Simulation summary

Within r²SCAN+D3(BJ), vanadium replacing tantalum (site 1 of 2) in 4Hb-TaS$_{2}$ (1/12 substitution) is found to have a substitution energy of 0.14 eV.
Within r²SCAN0, bromine replacing tellurium (Br$_{Te}$) (next to 3 Sc) in Sc$_{2}$GeSb$_{2}$Te$_{7}$ [P-3m1] (1/21 substitution) (remark: doubtful) is found to have a net spin magnetic moment per cell of 0.500 μB and a maximum site-projected spin moment of 0.102 μB.